crystal & system & theory & remark & result \\
\hline
Al-substituted Ga0.75Sc0.25N in the zinc blende structure, with an Al cation site fraction of 16.7% & stress-free, one quasi-random Ga28Sc12Al8N48 cell & r²SCAN+rVV10 & - & average Bader charge per Ga atom 1.62 e; average Bader charge per Sc atom 1.88 e; average Bader charge per Al atom 2.49 e; average Bader charge per N atom -1.83 e \\
gas-phase reaction CoCp(CO)(py) → CoCp(CO) + pyridine & py: pyridine & ωB97M(2)//PBE0-D3(BJ) & this method missed its lab check; a ground state's spin is unsure & bond dissociation energy at 298 K (as an enthalpy) 63.5 kJ/mol \\
bare W(110) & N atom (in C8H23N4Zr; bonded to 2 C and Zr, and to W of the surface; one of 2 alike) of reacted Zr(NMe2)4 (split into C8H23N4Zr (on W) and H (on W)), coverage 0.88 per nm² & r²SCAN ΔSCF on r²SCAN+rVV10 geometries & its lab check passed, but had no case like this; other products may be lower & E_B(N 1s) (E_F = 0, calibrated to one experimental line) 398.64 eV \\
β-Si3N4 & sulfur atom occupying a nitrogen lattice site (SN), charge -3, on the N site with 3 Si at 1.73 to 1.74 Å, atom: S with 2 Si at 2.20 to 2.27 Å and 4 N at 2.64 to 2.81 Å, part of the defect & DFT (r2SCAN) & - & net Bader charge on S in the ground state -1.39 e \\
gas-phase reaction Ga(NEt2)3 + H2O → Ga(NEt2)2(OH) + HNEt2 & - & PBE0-D3(BJ) & not checked against measurements & ΔrH(298 K) -24.2 kJ/mol; reaction entropy ΔS_r (298 K, 1 bar) 47 J/(mol K) \\
a-InZnO (In:Zn = 1:1) & Zn atom (bonded to 4 O; 3.44 Å from the defect) at an O vacancy (charge 0; the missing O was bonded to 2 In and 1 Zn; nearest metals In at 1.7 Å, Zn at 1.7 Å, In at 1.8 Å, Zn at 3.4 Å and Zn at 3.5 Å) & DFT (r2SCAN) & not checked against measurements; a learned potential made the glass; with the core hole its sign may differ & Zn 1s binding energy shift in the initial-state approximation, relative to the Zn mean in the pristine film 0.12 eV; initial-state Zn 1s core-level shift (CLS) from the same atom's binding energy in the pristine structure 0.07 eV \\
interstitial Cu in amorphous GeSe2 & charge -1, mean over cells' lowest sites & DFT (r2SCAN) & this method missed its lab check; a learned potential made the glass; the guest binds to a flaw of the glass in some cells & shortest Cu–X distance (X = any atom) 2.31 Å \\
regular Al-O bond near the interface of Al2O3 on As-terminated In0.5Ga0.5As(001) & 1.0 Å into the amorphous Al2O3 from interface 1, the upper As-terminated (001) face of In0.5Ga0.5As against Al2O3, total charge 0, reaction: Al-O + H2 → Al-H + H-O & DFT (r2SCAN) & one path at one site in one model; the bonds that change differ from those named; not checked against measurements & initial-state energy relative to the isolated neutral site and gas-phase H2 0.11 eV; E_TS relative to neutral site + H2(g) 2.33 eV; E_FS − E(site⁰) − E(H2, gas) 2.05 eV \\
Mo(110) (clean surface) & inhibitor layer of ethanethiol (bound by EtSH → C2H5S* + ½ H2), 1.54 nm² cell, 0.7 molecules per nm² & r²SCAN+rVV10 & - & fraction of the surface shadowed by the molecules' van der Waals spheres 0.12; largest opening diameter 10.2 Å; average layer height above the surface, taken at the molecules' uppermost atoms 5.0 Å \\
gaseous Ru(Me-amd)2(CO) & name: carbonylbis(N,N'-dimethylacetamidinato)ruthenium & binary-encounter-Bethe (BEB) theory on Hartree-Fock orbitals with an ωB97M-V threshold & not checked against measurements; Hartree-Fock's electronic state may differ from DFT's & maximum of the total ionization cross section σ_ion(E) for electron collisions 36.3 Å²; electron kinetic energy at the ionisation cross-section peak (E_peak) 79 eV \\
hexagonal GaN (P63mc) with Si substituting for 2.78% of the Ga atoms (1.2×10²¹ cm⁻³) & periodic array of neutral dopants, at the undoped r2SCAN lattice, no spin-orbit coupling & DFT (r2SCAN) & the same calculation in HSE06 missed its lab check & theoretical shift in bandgap energy from the undoped to the doped crystal (host-like band edges) -0.018 eV \\
InGaZnO4 in the amorphous state & reaction Zn-O + H2O → Zn-OH + H-O of one molecule with one Zn-O bond, at the bond with the lowest transition state found & rev-vdW-DF2 on r²SCAN+rVV10 geometries & barely checked against measurements; a learned potential made the glass; probably about 0.2 eV too low, to judge by coupled cluster on molecules; the search is unsure in glasses with a metal; the molecule may have easier ways to react; the attacked bond doesn't fully break; includes the molecule's move from another atom, where it may react more easily & E_a (from the molecule's lowest state next to the bond) 0.37 eV \\
amorphous In-Ga-Zn-O (In:Ga:Zn = 3:2:1) & Zn atom (bonded to 4 O at 1.95 to 2.12 Å), defect-free, quenched sample 1 & r²SCAN with semicore states & such values missed their lab check; a learned potential made the glass & ⁶⁷Zn C_Q 20.5 MHz \\
amorphous In-Ga-Zn oxide (In:Ga:Zn = 10:1:1) & In atom (bonded to 5 O; 3.79 Å from the defect) at an O vacancy holding one H (charge -1; as H on metal; the missing O was bonded to 3 In; nearest metals In at 2.1 Å, In at 2.2 Å, In at 2.4 Å, Ga at 2.9 Å and In at 3.5 Å) & HSE06 on r²SCAN geometries & such values missed their lab check, which had only other elements; a learned potential made the glass; it may ionize in a larger cell; metals trap two of the electrons, and in HSE06 such forms are almost never as stable as charge +1; includes a lasting rearrangement of the glass & C_Q (e²qQ/h) of ¹¹⁵In 236 MHz \\
gas-phase dissociative ionization e⁻ + Ir(Me-amd)(CO) → Ir(CO) + Me-amd⁺ (rearranged) + 2 e⁻ & Me-amd: N,N'-dimethylacetamidinato & r²SCAN-D4//ωB97X-D3(BJ) & not checked against measurements & thermochemical threshold E_th(0 K) 11.75 eV \\
dissociation of adsorbed SiH2OCH3 into adsorbed CH3O and SiH2 on the Si-terminated TaSi2(10-12) surface & - & harmonic transition-state theory on r²SCAN+rVV10//rev-vdW-DF2 & the same calculation in rev-vdW-DF2 missed its lab check on barriers & log10 of the reverse rate constant in s⁻¹ at 300 °C, per site at unit coverages 8.5 \\
reaction of SiH2Cl2 with Si2Cl6 to form SiH2ClSiCl3 and SiCl4 in the gas phase & - & transition-state theory with Eckart tunneling on ωB97M-V//ωB97X-D3(BJ) & not checked against measurements & common logarithm of the high-pressure limiting rate coefficient in cm³ molecule⁻¹ s⁻¹ at 100 °C -51.8; common logarithm of the high-pressure limiting rate coefficient in cm³ molecule⁻¹ s⁻¹ at 200 °C -44.0; common logarithm of the high-pressure limiting rate coefficient in cm³ molecule⁻¹ s⁻¹ at 300 °C -39.0; common logarithm of the high-pressure limiting rate coefficient in cm³ molecule⁻¹ s⁻¹ at 400 °C -35.4 \\
adsorbed SiClCH2CHCH2 on Ni/Si-terminated NiSi(111) & - & optB88-vdW//rev-vdW-DF2 & the same calculation in rev-vdW-DF2 missed its lab check; the surface itself rearranges & formation energy w.r.t. CH4(g) + SiH4(g) + HCl(g) + H2(g) 0.06 eV \\
otherwise Cl-terminated Ge(001)-(2×1) & reaction H* + H* → H2(g) (recombinative desorption) at the two atoms of one dimer (Ge-H and Ge-H), 2.56 nm² cell & transition-state theory on rev-vdW-DF2//r²SCAN+rVV10 & r2SCAN+rVV10 missed its lab check on barriers & log10 of the rate constant in s⁻¹ at 300 °C -1.7; log10 of the rate constant in s⁻¹ at 400 °C 0.6; log10 of the rate constant in s⁻¹ at 500 °C 2.4 \\
product complex of the gas-phase silylation MoO2(acac)2 + SiH4 → MoO2(SiH3)(acac) + Hacac & singlet; Hacac: acetylacetone (enol), acac: acetylacetonate & ωB97M-V//ωB97X-D3(BJ) & not checked against measurements & enthalpy relative to the separated reactants at 298 K 42.4 kJ/mol \\
β-Ga2O3 (C2/m) with Nb on 4.17% of the Ga sites (1.6×10²¹ cm⁻³) & periodic array of neutral dopants, site beside 6 O, at the undoped r2SCAN lattice, site symmetry m, no spin-orbit coupling & DFT (r2SCAN) & not checked against measurements; dopant states pin the Fermi level, so the carrier count is an estimate & energy shift upon doping of the lowest majority-spin level of the split conduction band minimum 0.047 eV; lowest majority-spin CBM sublevel spectral weight 72 %; 2nd-lowest majority-spin CBM sublevel shift (doped minus undoped) 0.217 eV; spectral weight of the second-lowest level into which the conduction band edge splits (majority spin) 24 % \\
Σ3 (112)[1-10] symmetric tilt grain boundary in fcc Cu & - & DFT (r2SCAN) & this method missed its lab check & specific grain boundary energy 0.657 J m⁻²; excess volume per area, ΔV/A 0.10 Å \\
amorphous SiO2 (densified) containing one interstitial Cu atom & charge +1, Fermi level at mid-gap, mean over cells' lowest sites & PBEsol on r²SCAN geometries & not checked against measurements; the glass is a bond-switching model & solution energy with bulk copper as the reference state 2.05 eV; solution energy relative to a free copper atom -2.02 eV \\
regular O atom near the a-Al2O3/a-InGa3Zn2O8 interface & 5.2 Å into the amorphous Al2O3 from interface 1, total charge +1, reaction: O-H → H on another O, sought towards the channel's middle & DFT (r2SCAN) & one path at one site in one model; the reactants have a lower arrangement; only H's modes are counted; not checked against measurements & ZPE(TS) − ZPE(initial state), H isotope -0.140 eV; ΔZPE of the forward barrier for D -0.099 eV; zero-point vibrational energy correction to the reverse activation barrier, ordinary hydrogen (¹H) -0.130 eV; ZPE(transition state) − ZPE(final state) for deuterium -0.092 eV; change in reaction energy due to zero-point energy, for hydrogen -0.009 eV; ZPE(final state) − ZPE(initial state), D isotope -0.007 eV \\